thermal atomic layer deposition of Rh on Rh(111) from RhF<sub>6</sub> and NH<sub>3</sub>, with RhF<sub>6</sub> dosed first, doses: 10 Pa for 2 s then 100 Pa for 10 s, with 5 s purges / a mean-field microkinetic model on optB88-vdW//rev-vdW-DF2 (worse than guessing on published processes) (remark: this model missed its lab check; saturation is unsure, as dense layers rebuild the surface; self-limited growth) / net Rh growth per cycle (300 °C): 0.55 atoms/nm² / net Rh growth per cycle (400 °C): 0.77 atoms/nm²